Crystal, Case, Functional, Remark, Onset of the O K-edge absorption (where the cross-section reaches 0.25 Mb) [eV], Centroid of the O K-edge absorption (over 528 to 548 eV) [eV], Peak energy of the O K-edge absorption (1st of 2 peaks) [eV], Peak energy of the O K-edge absorption (2nd of 2 peaks) [eV]
InGaZnO4 in the amorphous phase, "O atom (neighbours Ga at 1.87 Å (which has 4 O), Ga at 1.96 Å (5 O), Ga at 2.02 Å (6 O), In at 2.21 Å (6 O)), quenched, defect-free, sample ID 4, 1 eV broadening applied, energy calibrant: measured ZnO peak", LAK with a full core hole on r²SCAN geometries, such values missed their lab check; a learned potential made the glass, 532.77, 539.25, 535.4, 540.6